Calculated properties

formula & space group & case & theory & result \\
\hline
VFeCoO5 & Cmc2_1 & - & r2SCAN+U & volume 12.8 Å³ per atom \\
AlBiO4 & I4_1md & - & r2SCAN+rVV10 & density 7.44 g/cm³; energy above competing phases 84 meV/atom; cohesive energy 4.86 eV/atom \\
Mn3Li8GeO9 & P31m & - & r2SCAN+U & net moment 0.00 μB per atom \\
BaCuTiTe3 & Cmcm & (130) surface & DFT-PBEsol & work function 3.44 eV \\
LaAgSb2O5 & P21 & - & r2SCAN+rVV10 & density 6.61 g/cm³; energy above competing phases 75 meV/atom; cohesive energy 4.99 eV/atom \\
Hf2Si (dihafnium silicide) & Fddd & (111) slab & DFT-r2SCAN & surface energy 2.52 J/m² \\
Ir4Sc3PaSb4 & P-43m & (100) slab & DFT-r2SCAN & surface energy 1.29 J/m² \\
LiSi3BO8 & P-1 & - & G0W0 from r2SCAN, before the exciton & computed band gap by G0W0, before the exciton 9.43 eV \\
GaBiO2 & P-1 & - & r2SCAN+rVV10 & energy of formation -1.54 eV per atom \\
Mn3Ge7 & Im-3m & double counting: fixed, bands: pbesol, kelvin: 600 & PBEsol+DMFT at 600 K with a fixed double counting, paramagnetic & paramagnet's gap by DMFT 0.0 eV; mass enhancement by DMFT 2.47; electronic heat capacity coefficient γ by DMFT, per formula unit 62.2 mJ/(mol K²); paramagnet's largest lasting local moment along one axis by DMFT 1.17 μB; largest instantaneous local moment along one axis by DMFT 2.20 μB \\
Sn2MgY3 & P-3m1 & - & DFT-r2SCAN & net moment 0.00 μB per atom \\
VNb2O7 & P2_1 & - & r2SCAN+U+rVV10 & energy of formation -2.80 eV per atom \\